Simulation summary

Task: estimate the r²SCAN+rVV10 result for isolated Ta(ads) on biaxially strained Au(111) (ε = −1.5%, compressive).
Answer: energy in the hcp hollow less that in the fcc hollow -0.008 eV